When the (100) surface of CuTiF6 [P-1] is calculated with r2SCAN+rVV10, the γ_surf is 0.44 J/m². When the (111) surface of TiNbB2 [Amm2] is calculated with r2SCAN+rVV10, the γ_surf is 3.33 J/m². We ran r2SCAN meta-GGA on a Hf2Cu2In(111) slab [P42/mnm] and found that its γ_surf is 1.93 J/m². We ran r2SCAN meta-GGA on a SrPdSi(10-13) slab [P63/mmc] and found that its γ_surf is 0.92 J/m².